With r2SCAN+rVV10, we obtain for In8CuCoNi2 [P422] a theoretical bandgap of 0.00 eV.
Calculations on AlRu5Mo4 [P4/mmm] (shear strain of +1.5% between the [100] and [001] directions) with PBEsol yield a N(E) within ~0.2 eV of E_F of 0.948 states/eV per atom, a strain energy E_s of 1.555 meV per atom and a tangential stress of 2.365 GPa.